crystal	space group	method	lattice parameter along the a axis [angstrom]	cell length c [angstrom]	calculated density [g/cc]	average nearest-neighbor distance ⟨dNN⟩ [angstrom]
ordered GaP0.5As0.5	P3m1	DFT (PBE)	3.964	6.535	4.580	2.414